First-principles data

## SiO$_{2}$ [P6$_{3}$22], Sb substituting for Si, 25% Sb substitution
rVV10 results
total magnetic moment per cell: 0.982 μB
maximum spin magnetic moment on a single atom: 0.226 μB

## CuAlCr$_{4}$S$_{8}$ [I$\bar{4}$m2], Co substituting for Cr, 1 in every 8 substituted
r2SCAN results
total magnetic moment per cell: 21 μB
maximum spin magnetic moment on a single atom: 2.765 μB

## GaP
HSE06@PBE results
calculated electronic band gap: 2.22 eV
experiment: band gap = 2.25 eV (zincblende, indirect)

## MgZnO2 [Cm], (010) surface, 5.0 Å film
LDA results
E$_{vac}$ − E$_{VBM}$: 5.68 eV

## SnPtSe4 [C2/m], sheet, 2 layers
PBE+D3(BJ) results
mean nearest-neighbour distance: 2.560 angstrom
thickness between the outermost atoms: 8.541 angstrom
mean interlayer distance: 5.503 angstrom

## Mg$_{3}$ZnSe$_{4}$ [Pm$\bar{3}$m]
optB88-vdW results
remark: doubtful: the cell and its end members may not have kept one structure
E$_{mix}$ (ref. MgSe and ZnSe, both Fm$\bar{3}$m): 9.813 meV atom⁻¹

## AgAl, slab model of the (11$\bar{2}$0) surface, ~9 Å thick, outermost Al replaced by In
PBE results
mean nearest-neighbour distance: 2.770 angstrom
thickness between the outermost atoms: 8.269 angstrom
nearest-neighbour separation between a substitutional atom and the host film: 2.905 angstrom

## Hf$_{2}$MoWO$_{10}$ [Cm], neutral O monovacancy (site 7 of 8), 28-atom cell, chemical potentials of the pure elements
PBEsol results
E$_{form}$: 3.27 eV